First-principles data

- Sc2S2Te (Immm), (010) surface, 7.6 Å film: EV93 E_vac − E_VBM 5.04 eV
- Mg2HgZnTe4 (Pm), neutral Te vacancy (next to 1 Hg and 3 Mg), 32-atom cell: DFT-HSE06 calculated largest spacing between adjacent energy levels near the Fermi level 1.804 eV, calculated HOMO-LUMO gap 1.804 eV
- SrPdZnGa2(100) surface (I-4m2), t_film = 6.6 Å: HISS vacuum work function 3.52 eV
- Sr3Ti2AlO9 (P-3m1), point defect Nb_{Ti}, 1 out of 6: DFT-r2SCAN unit-cell edge length a 5.488 Å, c-axis lattice parameter 6.726 Å, mean dopant–neighbour distance over the 6 closest atoms 1.971 Å, volumetric strain based on volume per atom 0.835 %
- Pt5Ni(10-10) surface (P-62m), t_film = 16.3 Å: DFT-HSE06 (remark: doubtful: it includes the strain energy of another functional's geometry) E_surf 1.69 J/m²
- KAsS3 (P2_1), point defect V_{As}^0, pure-element reservoirs, 30-atom supercell: BLYP+D3(BJ) (remark: doubtful: it includes the strain energy of another functional's geometry) energy of formation 1.94 eV
- Ag6Cu(11-20) surface (R-3m), t_film = 5.7 Å: DFT-HSE06 vacuum work function 4.03 eV
- Sc2Ir3Zn(11-20) surface (P-3m1), t_film = 13.3 Å: DFT-HSE06 vacuum work function 4.29 eV
- Ba6PtAu2P (R3), neutral Au-on-P antisite, 40-atom cell: r2SCAN+D3(BJ)-ATM density of electronic states g(E) within roughly 0.4 eV on either side of the Fermi level 0.686 states/eV per atom
- MgNbCo2, slab model of the (110) surface, approx. thickness 9 Å, Ir instead of the outermost Co: DFT-PBEsol average nearest-neighbor distance 2.565 Å, geometric thickness (center to center of the outermost atoms) 7.547 Å, dNN between a substituted site and the rest of the film 2.567 Å
- CaPt7Bi2P2 (I4/mmm), point defect V_{P}^0, calculated in a cell of 24 atoms: DFT-r2SCAN density of electronic states g(E) within roughly 0.4 eV on either side of the Fermi level 0.398 states/eV per atom
- VCo2NiSi5(100) surface (Imm2), t_film = 7.5 Å: DFT-PBEsol vacuum work function 4.80 eV